Calculated properties

As measured, bulk ZnO (phase not stated) has a band gap of 3.37 eV (bulk literature value). With PBEsol, we obtain for rock-salt ZnO(110) in Fm-3m, No. 225 (12.1 Å thick) (remark: doubtful: the gap is so narrow that the bands may be crossed or inverted) a calculated band-gap energy of 0.02 eV.

With HSE06@PBE, we obtain for beta-Ge3N4 in P63/m a calculated band-gap energy of 3.61 eV.

With PBEsol, we obtain for W₂Mo(110) in Cmme, No. 67 (6.4 Å thick) a calculated band-gap energy of 0.00 eV.

With HSE06@PBE, we obtain for HfSnSi2O8 in I-4m2 a calculated band-gap energy of 4.77 eV.